First-principles data

* AlBa3LaO8Si [Pc, No. 7]: r²SCAN modulus of rigidity (G) 46 GPa, modulus of elasticity in tension 114 GPa
* Mg4STe3 [Pmm2, No. 25]: r²SCAN+rVV10 lattice contribution to the thermal conductivity along a at 300 K (Boltzmann transport, r2SCAN functional) 9.53 W m⁻¹ K⁻¹, r2SCAN lattice thermal conductivity κ_L in the b direction at 300 K from the phonon Boltzmann equation 7.23 W m⁻¹ K⁻¹, lattice thermal conductivity along [001] at 300 K obtained by solving the BTE with r2SCAN force constants 6.97 W m⁻¹ K⁻¹, Λ_50 at 300 K (phonon BTE, r2SCAN) 91.9 nm, isotope-pure κ_ph at T = 300 K, averaged over directions (BTE, r2SCAN) 8.26 W m⁻¹ K⁻¹, four-phonon (4ph) share of scattering among the phonons responsible for heat transport at 300 K from the Peierls–Boltzmann equation in r2SCAN 13.8 %
* Zn3FeSe4 [Pmm2]: r²SCAN formation enthalpy -0.7 eV/atom
* BaIn2La5 [P4/mmm, No. 123]: isotropic Eliashberg theory in PBEsol superconducting T_c within the isotropic approximation to Eliashberg theory 6.5 K
* BeP2Sn [P-4m2, No. 115], temperature: 300, grain: 20: r²SCAN LTC in the direction of easiest heat flow at 300 K from the phonon Boltzmann equation at the r2SCAN level 51.26 W m⁻¹ K⁻¹, isotope-pure κ_ph at T = 300 K, averaged over directions (BTE, r2SCAN) 52.51 W m⁻¹ K⁻¹, four-phonon (4ph) share of scattering among the phonons responsible for heat transport at 300 K from the Peierls–Boltzmann equation in r2SCAN 5.7 %, Λ_50 at 300 K (phonon BTE, r2SCAN) 172.2 nm, lattice contribution to the thermal conductivity along a at 300 K (Boltzmann transport, r2SCAN functional) 51.26 W m⁻¹ K⁻¹, r2SCAN lattice thermal conductivity κ_L in the b direction at 300 K from the phonon Boltzmann equation 51.26 W m⁻¹ K⁻¹
* Al2CuRe [P4/mmm, No. 123]: r²SCAN net magnetization 0.0 μ_B/atom
* Cs2InSb2Tl [C2/c, No. 15]: HSE theoretical direct gap E_g^dir 0.75 eV, theoretical electronic band gap E_g with SOC included 0.13 eV
* Bi3SbTe6 [P21/m, No. 11]: r²SCAN+rVV10 B_0 26 GPa
* A7 P [R-3m]: r²SCAN+D4 formation enthalpy 0.1 eV/atom; vs expt.: P (red): formation enthalpy = -18 kJ/mol, or -0.187 eV/atom (298 K, relative to white phosphorus)
* Rh5Si3 [Pbam], (100) surface: r²SCAN vacuum work function 4.6 eV
* InLiSi [P63mc, No. 186]: HSE theoretical direct gap E_g^dir 0.83 eV
* AgAlCdTe3 [C2221, No. 20]: r²SCAN with the gap of HSE06, with independent particles Im(ñ) of the film at 248 nm 2.03, n_film(248 nm) 2.83